Crystal & Symmetry & Method & Result \\
\hline
tetragonal LaSi$_{2}$TaO$_{8}$ & I$\bar{4}$m2 & PBEsol & shear modulus (Hill average) 71.48 GPa; Young's modulus (Hill average) 191.0 GPa; elastic constant C11 356.2 GPa; elastic constant C12 52.26 GPa; elastic constant C13 128.3 GPa \\
triclinic AlIn$_{2}$AuO$_{6}$ & P$\bar{1}$ & PBEsol & shear modulus (Hill average) 72.83 GPa; Young's modulus (Hill average) 191.6 GPa; Poisson's ratio (Hill average) 0.315; longitudinal speed of sound in a polycrystal 5.771 km/s; transverse speed of sound in a polycrystal 2.998 km/s \\
monoclinic NaICl$_{2}$ & C2/c & PBEsol & shear modulus (Hill average) 5.72 GPa; Young's modulus (Hill average) 14.91 GPa; highest zone-centre vibration of the computed cell 263.0 cm⁻¹; Poisson's ratio (Hill average) 0.303; longitudinal speed of sound in a polycrystal 2.572 km/s; transverse speed of sound in a polycrystal 1.368 km/s \\
Sr2MnPbTe4 & P2/m & PET-OMat-S (machine-learned potential) & shear modulus (Hill average) 18.05 GPa; Young's modulus (Hill average) 46.58 GPa; Poisson's ratio (Hill average) 0.290; longitudinal speed of sound in a polycrystal 3.255 km/s; transverse speed of sound in a polycrystal 1.769 km/s; elastic Debye temperature 181.2 K \\
Au5AgZn & P4/mmm & PET-OMAD-S (machine-learned potential) & shear modulus (Hill average) 29.17 GPa; Young's modulus (Hill average) 81.67 GPa; elastic constant C11 166.7 GPa; elastic constant C12 130.5 GPa; elastic constant C13 123.7 GPa; elastic constant C33 144.5 GPa \\
trigonal PbSi$_{4}$C$_{5}$ & P3m1 & PBEsol & shear modulus (Hill average) 137.1 GPa; Young's modulus (Hill average) 330.5 GPa; elastic constant C11 395.4 GPa; elastic constant C12 95.51 GPa; elastic constant C13 58.24 GPa; elastic constant C33 469.8 GPa \\
monoclinic GaAl$_{2}$N$_{2}$As & P2$_{1}$ & PET-OMAD-S (machine-learned potential) & shear modulus (Hill average) 74.64 GPa; Young's modulus (Hill average) 189.3 GPa; Poisson's ratio (Hill average) 0.268; Vickers hardness (empirical estimate) 11.27 GPa; longitudinal speed of sound in a polycrystal 7.194 km/s; transverse speed of sound in a polycrystal 4.051 km/s \\
NbRh2Pt & P4/mmm & PET-MAD-S 1.6 (machine-learned potential) & shear modulus (Hill average) 129.7 GPa; Young's modulus (Hill average) 330.6 GPa; elastic constant C11 367.0 GPa; elastic constant C12 184.6 GPa; elastic constant C13 175.8 GPa; elastic constant C33 388.7 GPa \\
cubic ZrRuRhGa & F$\bar{4}$3m & SevenNet-l3i5 (machine-learned potential) & shear modulus (Hill average) 35.22 GPa; Young's modulus (Hill average) 99.83 GPa; elastic constant C11 228.2 GPa; elastic constant C12 187.2 GPa; elastic constant C44 50.55 GPa; Poisson's ratio (Hill average) 0.417 \\
tetragonal AgCd$_{2}$TlSe$_{4}$ & I$\bar{4}$2m & PET-OMAD-S (machine-learned potential) & shear modulus (Hill average) 15.53 GPa; Young's modulus (Hill average) 42.15 GPa; elastic constant C11 61.30 GPa; elastic constant C12 43.17 GPa; elastic constant C13 43.34 GPa; elastic constant C33 60.65 GPa \\
rhombohedral CaMg$_{2}$WO$_{6}$ & R3 & PET-OMAD-S (machine-learned potential) & shear modulus (Hill average) 65.68 GPa; Young's modulus (Hill average) 168.3 GPa; elastic constant C11 234.6 GPa; elastic constant C12 101.0 GPa; elastic constant C13 68.29 GPa; elastic constant C33 215.5 GPa \\
trigonal Ba$_{2}$TeCl$_{2}$ & P$\bar{3}$m1 & LDA & shear modulus (Hill average) 15.63 GPa; Young's modulus (Hill average) 41.77 GPa; elastic constant C11 60.67 GPa; elastic constant C12 32.82 GPa; elastic constant C13 34.98 GPa \\
monoclinic Be$_{2}$ZnCdS$_{4}$ & Pm & MACE-MPA-0 (machine-learned potential) & shear modulus (Hill average) 35.68 GPa; Young's modulus (Hill average) 91.82 GPa; Poisson's ratio (Hill average) 0.287; longitudinal speed of sound in a polycrystal 5.685 km/s; transverse speed of sound in a polycrystal 3.109 km/s; elastic Debye temperature 392.2 K \\
cubic Ta$_{2}$CrCo & Fm$\bar{3}$m & MACE-MPA-0 (machine-learned potential) & shear modulus (Hill average) 88.57 GPa; Young's modulus (Hill average) 237.6 GPa; elastic constant C11 378.7 GPa; elastic constant C12 184.1 GPa; elastic constant C44 83.18 GPa; Poisson's ratio (Hill average) 0.341 \\
trigonal GaAl$_{2}$BAs$_{4}$ & P3m1 & optB88-vdW & shear modulus (Hill average) 42.72 GPa; Young's modulus (Hill average) 106.7 GPa; elastic constant C11 127.6 GPa; elastic constant C12 45.63 GPa; elastic constant C13 31.26 GPa; elastic constant C33 166.9 GPa \\
rhombohedral Si$_{5}$C$_{2}$Ge$_{3}$ & R3m & MACE-MPA-0 (machine-learned potential) & shear modulus (Hill average) 32.20 GPa; Young's modulus (Hill average) 85.00 GPa; elastic constant C11 95.88 GPa; elastic constant C12 48.67 GPa; elastic constant C13 66.51 GPa; elastic constant C33 212.6 GPa \\
CaRuO3 & Cmcm & PBEsol & shear modulus (Hill average) 86.50 GPa; Young's modulus (Hill average) 223.4 GPa; highest zone-centre vibration of the computed cell 660.3 cm⁻¹; Poisson's ratio (Hill average) 0.291; longitudinal speed of sound in a polycrystal 7.151 km/s; transverse speed of sound in a polycrystal 3.880 km/s \\
orthorhombic Hg$_{2}$ZnTe$_{3}$ & Imm2 & Stillinger-Weber (force field) & shear modulus (Hill average) 15.87 GPa; Young's modulus (Hill average) 42.62 GPa; Poisson's ratio (Hill average) 0.343; longitudinal speed of sound in a polycrystal 2.999 km/s; transverse speed of sound in a polycrystal 1.465 km/s; elastic Debye temperature 154.7 K \\
tetragonal K$_{4}$TlF$_{5}$ & I4 & PET-MAD-S 1.6 (machine-learned potential) & shear modulus (Hill average) 17.51 GPa; Young's modulus (Hill average) 44.85 GPa; elastic constant C11 65.70 GPa; elastic constant C12 19.45 GPa; elastic constant C13 17.43 GPa; elastic constant C33 67.11 GPa \\
monoclinic YGaSi$_{2}$O$_{7}$ & C2 & r2SCAN & shear modulus (Hill average) 70.91 GPa; Young's modulus (Hill average) 185.7 GPa; highest zone-centre vibration of the computed cell 1019 cm⁻¹; energy of mixing from Y2Si2O7 and Ga2Si2O7 in the C2/m structure 8.535 meV/atom; Poisson's ratio (Hill average) 0.309; longitudinal speed of sound in a polycrystal 7.693 km/s \\
Be3Mg5S6Se2 & P3m1 & MACE-MPA-0 (machine-learned potential) & shear modulus (Hill average) 20.18 GPa; Young's modulus (Hill average) 54.52 GPa; elastic constant C11 91.35 GPa; elastic constant C12 45.08 GPa; elastic constant C13 38.08 GPa; elastic constant C33 126.1 GPa \\
tetragonal Li$_{2}$InAlS$_{4}$ & I$\bar{4}$ & MACE-MPA-0 (machine-learned potential) & shear modulus (Hill average) 21.73 GPa; Young's modulus (Hill average) 55.77 GPa; elastic constant C11 60.93 GPa; elastic constant C12 29.34 GPa; elastic constant C13 36.89 GPa; elastic constant C33 58.70 GPa \\
monoclinic Mg$_{2}$V$_{2}$O$_{7}$ & C2/m & PBEsol & shear modulus (Hill average) 43.55 GPa; Young's modulus (Hill average) 115.6 GPa; highest zone-centre vibration of the computed cell 913.1 cm⁻¹; Poisson's ratio (Hill average) 0.327; longitudinal speed of sound in a polycrystal 7.184 km/s; transverse speed of sound in a polycrystal 3.639 km/s \\
tetragonal Ba$_{2}$Sr$_{2}$Zn$_{4}$Si$_{3}$Ge & I4mm & PBEsol & shear modulus (Hill average) 29.47 GPa; Young's modulus (Hill average) 71.55 GPa; elastic constant C11 98.08 GPa; elastic constant C12 9.31 GPa; elastic constant C13 27.30 GPa; elastic constant C33 56.32 GPa \\